Compound  Case  Method  Remark  NQCC C_Q for ¹⁷O [MHz]
glassy InGaZnO₄  O atom (bonded to 1 In, 1 Ga and 2 Zn; 3.25 Å from the defect) at an O vacancy holding two H (charge 0; as one H on metal and a hydroxyl; the missing O was bonded to 3 In; nearest metals In at 2.0 Å, In at 2.1 Å, In at 2.3 Å, Zn at 3.0 Å and Zn at 3.2 Å)  LAK on r2SCAN geometries  such values missed their lab check; a learned potential made the glass; it may ionize in a larger cell; includes a lasting rearrangement of the glass  1.53